{"formula": "C13H20N2O", "sg": "P-1", "case": "Cl on O's site", "xc": "r2SCAN+rVV10 with HSE06 band edges", "zero-phonon energy for hole capture at a centre of charge -1 [eV]": 3.28, "relaxation energy E_rel (hole capture, initial charge -1) [eV]": 1.24, "mean phonon energy ħω for hole capture at q = -1 [meV]": 71, "classical hole capture barrier from the configuration coordinate diagram (initial charge -1) [eV]": 0.85, "free-to-bound emission peak (radiative hole capture, initial q = -1) [eV]": 2.05, "luminescence band width at 300 K for capture of a hole by the defect with charge -1 [eV]": 0.74}
{"formula": "Ca3Ag4In2(20-1) slab", "sg": "C2/m", "case": "terminated by CaAg over Ag", "xc": "r²SCAN", "average surface stress (fxx + fyy)/2 (positive in tension) [N/m]": 0.2}
{"formula": "CaMgB14(010) slab", "sg": "Imma", "case": "terminated by CaMg over B and, on the other side, terminated by B over B and 3 B", "xc": "r²SCAN", "mean E_surf [J m-2]": 2.04, "occupied surface-state energy relative to the VBM [eV]": 0.40, "directionally averaged mean tensile surface stress f [N/m]": 0.7}
{"formula": "Cu2CdSiTe2Se2", "sg": "Fmm2", "case": "interstitial H", "xc": "r2SCAN+rVV10 with HSE06 band edges", "transition level (−/+) above Ev [eV]": 0.51, "transition level (−/+) below Ec [eV]": 0.68}
{"formula": "alpha-quartz SiO2", "sg": "P3221", "case": "(As_Si–O_i) defect complex", "xc": "HSE06", "remark": "the host may rearrange around As_Si–O_i(-3); As_Si–O_i(-3) may not be converged", "binding energy of the complex (n-type limit, EF = Ec, positive = bound) [eV]": -0.96}
{"formula": "wurtz-stannite Li2CdSiS4", "case": "point defect Li_Cd", "xc": "r2SCAN with HSE06 band edges", "ZPL (e⁻ capture at q = 0) [eV]": 2.97, "relaxation energy E_rel (electron capture, initial charge 0) [eV]": 0.70, "mean energy of the phonons coupled to electron capture by a center of charge 0 [meV]": 44, "lower bound on the electron–phonon coupling strength (Huang–Rhys S) for electron capture at defect charge 0": 16.0, "classical activation energy for non-radiative electron capture by a centre of charge 0 [eV]": 1.84, "vertical emission energy for radiative electron capture by the 0 state [eV]": 2.27}
{"formula": "CoW2Cl10(001) slab", "sg": "Cc", "case": "terminated by 5 Cl over CoW2, from the bulk band edges", "xc": "r2SCAN+U+rVV10", "electron affinity (EA) [eV]": 6.17}
{"formula": "3C-SiC", "case": "O–vacancy pair moving on the C sublattice, charge state +2", "xc": "RPA+ on r2SCAN's orbitals", "remark": "this method missed its lab check", "barrier to long-range migration in 3D [eV]": 5.08}
{"formula": "K2In2B2P4O16(OH)2(120) slab", "sg": "P-1", "case": "terminated by O over O and O", "xc": "r²SCAN", "occupied surface-state energy relative to the VBM [eV]": 1.15, "bulk CBM minus lowest unoccupied surface-state energy [eV]": 0.27, "average surface stress (fxx + fyy)/2 (positive in tension) [N/m]": 0.8}
{"formula": "PbZrO4", "sg": "I41/a", "case": "point defect V_O, in equilibrium with the host's decomposition products", "xc": "r2SCAN with HSE06 band edges", "remark": "further charges may be stable", "defect formation energy ΔHD,q (q = +2, EF = EV) [eV]": -2.88, "defect formation energy ΔHD,q (q = +1, EF = EV) [eV]": -0.48, "defect formation energy ΔHD,q (q = 0, EF = EV) [eV]": 1.31}
{"formula": "diamond-cubic C", "case": "Si diffusing interstitially, charge state 0, unpaired electrons: 2", "xc": "r²SCAN", "remark": "If the spin changes on the way, to 0 unpaired electrons, the barrier in r2SCAN could be as low as 4.75 eV; If the spin changes on the way, to 0 unpaired electrons, the barrier in HSE06 could be as low as 4.83 eV, or lower if opposite spins part", "barrier to long-range migration in 3D [eV]": 6.55}
{"formula": "InGa7N8", "sg": "Cm", "case": "(001) surface, ending in InGaN2 over Ga2N2, from the bulk band edges", "xc": "r²SCAN", "electron affinity (EA) [eV]": 3.49}
{"formula": "CuNbO3", "sg": "P21/c", "case": "point defect H_i, optimal growth conditions for forming the defect", "xc": "r2SCAN with HSE06 band edges", "formation energy (EF = Eg/2) [eV]": 0.77}
{"formula": "Bi(BF4)3", "sg": "P63/m", "case": "point defect Pb_Bi", "xc": "r2SCAN with HSE06 band edges", "donor level (0/+) above Ev [eV]": 1.88, "donor level (0/+) below Ec [eV]": 6.08, "acceptor level (−/0) above Ev [eV]": 1.93, "acceptor level (−/0) below Ec [eV]": 6.03}
{"formula": "Zn0.625Cu0.375WO4", "sg": "P2/c", "case": "disordered solid solution", "xc": "r²SCAN", "mean first-shell distance R for Zn–O pairs [Å]": 2.12, "mean first-shell distance R for Cu–O pairs [Å]": 2.09}
{"formula": "wolframite-type MgWO4", "sg": "P2/c", "case": "Al on Mg's site", "xc": "r2SCAN with HSE06 band edges", "remark": "further charges may be stable", "luminescence band width at 300 K for capture of a hole by the defect with charge 0 [eV]": 0.67}
{"formula": "L-Mg2NF", "case": "point defect F_i", "xc": "r2SCAN with HSE06 band edges", "ZPL (e⁻ capture at q = 0) [eV]": 2.43, "relaxation energy E_rel (electron capture, initial charge 0) [eV]": 1.13, "mean energy of the phonons coupled to electron capture by a center of charge 0 [meV]": 58, "lower bound on the electron–phonon coupling strength (Huang–Rhys S) for electron capture at defect charge 0": 19.4, "classical activation energy for non-radiative electron capture by a centre of charge 0 [eV]": 0.38, "vertical emission energy for radiative electron capture by the 0 state [eV]": 1.30}
{"formula": "SrRe2O8", "sg": "P-3m1", "xc": "r2SCAN+rVV10", "energy above the hull (EAH) [meV atom⁻¹]": 32, "energy of cohesion [eV atom⁻¹]": 5.87, "D_calc [g/cm3]": 5.40, "ΔEf with SOC [eV atom⁻¹]": -2.153, "experimental value": "SrRe2O8 (phase not stated): density = 4.95 g/cm³"}
{"formula": "rhombohedral Bi2Te3", "sg": "R-3m", "case": "point defect Bi_i", "xc": "r2SCAN+rVV10 with HSE06 band edges", "remark": "further charges may be stable", "transition level (+/3+) above Ev [eV]": 0.74, "transition level (+/3+) below Ec [eV]": 0.12}
{"formula": "Zn2Si2As3P", "sg": "C2", "case": "point defect Nb_Si, optimal growth conditions for forming the defect", "xc": "r2SCAN with HSE06 band edges", "formation energy (EF = Eg/2) [eV]": 2.21}
{"formula": "Zr0.926Te0.074Se2", "sg": "P-3m1", "case": "random alloy", "xc": "r2SCAN+rVV10", "mean first-shell distance R for Zr–Se pairs [Å]": 2.69, "mean first-shell distance R for Te–Se pairs [Å]": 2.76}
{"formula": "rock-salt RbI", "case": "pair of cation and anion vacancies (Schottky defect)", "xc": "HSE06", "formation energy with the defects far apart and fully ionised [eV]": 1.80}
{"formula": "La3Cu3Sb4", "sg": "I-43d", "case": "point defect Sb_i, optimal growth conditions for forming the defect", "xc": "r2SCAN with HSE06 band edges", "formation energy (EF = Eg/2) [eV]": 3.92}
{"formula": "Nb3Au2(001) slab", "sg": "I4/mmm", "case": "terminated by Au over Nb", "xc": "r²SCAN", "vertical relaxation of surface gold (negative towards the centre of the slab) [Å]": -0.01}